Computed values

Within r2SCAN, against HSE06's band edges, In substituting for Ge in Bi2GeO5 (space group Cmc21, orthorhombic) is found to have an In acceptor level above the valence band maximum of 0.71 eV and a depth ΔE of the deepest defect level from the closer of E_c and E_v of 0.71 eV.